1. MoTi2N3 (space group I4/mmm): PBE theoretical E<sub>g</sub> 0.00 eV
2. Sn2O (space group P-3m1): PBE theoretical E<sub>g</sub> 0.00 eV